DFT-r2SCAN run on Sr3Ag3Sn8 in C2/m, no. 12 finished: plasma energy ħω_p = 3.52 eV, √⟨v_F²⟩ = 6.51 ×10⁵ m/s, ρλ = 28.7 ×10⁻¹⁶ Ω m², lowest Drude plasma frequency = 1.80 eV, maximum plasma energy ħω_p = 4.21 eV, resistivity scaling figure of merit ρλ for the best axis = 20.2 ×10⁻¹⁶ Ω m²
DFT-HSE06 run on GaIrO4 in P21/c, no. 14 finished: maximum magnitude of the atomic-sphere moment μ(Ir) = 0.75 μB, maximum magnitude of the atomic-sphere moment μ(O) = 0.15 μB